First-principles data

We ran rev-vdW-DF2 on the reaction Ti(C2H5)F3* + H* → TiF3* + C2H6* on Al-terminated Al3Ti(110) and found that its Ti-C distance in the transition state (breaking bond) is 2.28 Å, its C-H distance in the transition state (forming bond) is 1.53 Å, its magnitude of the transition state's imaginary frequency (rigid slab) is 852 cm-1, its net Bader charge on the adsorbate in the transition state is -1.76 e and its zero-point correction to the forward barrier is -0.02 eV.